Calculated properties

At the HSE06 level, Cu₂P₂Ti [No. 194] shows a sizes of the largest moments within atomic spheres (Ti) of 0.26 μB. According to r²SCAN+rVV10, Mg10AuBi4 [I4/m] has a plasma frequency of 3.17 eV, a rms Fermi velocity of 5.86 ×10⁵ m/s, a resistivity times mean free path of 30.1 ×10⁻¹⁶ Ω m², a lowest plasma frequency of 3.13 eV, a highest plasma frequency of 3.19 eV and a resistivity times mean free path along best axis of 29.6 ×10⁻¹⁶ Ω m².